Computed values

m-HfO2, F–In defect pair (F_{O}–In_{Hf}), charge -1, spin 1/2, on the O site with 3 Hf at a mean 2.08 Å, about C1 symmetry, nucleus: Hf with 7 O at 2.06 to 2.24 Å, 4.01 Å from the atom with the most spin; PBEsol on HSE06 geometries (remark: this charge is never the stable one; the isotropic part lacks core polarization); isotropic ¹⁷⁷Hf hyperfine coupling a 8.80 MHz; axial ¹⁷⁷Hf hyperfine coupling b (A∥ = a + 2b) 0.84 MHz
HfZrO4 (Pc), Al on Zr's site next to Y on Zr's site, polar orthorhombic phase, Hf and Zr in alternate (001) planes, charge -1, spin 1/2, about C1 symmetry, nucleus: Hf with 7 O at 2.03 to 2.30 Å, 2.3 Å from the atom with the most spin; DD-PBE0 on HSE06 geometries (remark: this charge is never the stable one; the isotropic part lacks core polarization); isotropic ¹⁷⁷Hf hyperfine coupling a -9.24 MHz; axial ¹⁷⁷Hf hyperfine coupling b (A∥ = a + 2b) -0.24 MHz
HfSiO4 (I4_1/amd), La–H defect pair (La_{Hf}–H_{i}), charge +1, spin 1/2, about C1 symmetry, nucleus: Hf with 8 O at 2.03 to 2.30 Å, 2.08 Å from the atom with the most spin; r²SCAN on HSE06 geometries (remark: the defect's images may have set the spin's place; the isotropic part lacks core polarization); isotropic ¹⁷⁷Hf hyperfine coupling a -16.0 MHz; axial ¹⁷⁷Hf hyperfine coupling b (A∥ = a + 2b) -0.55 MHz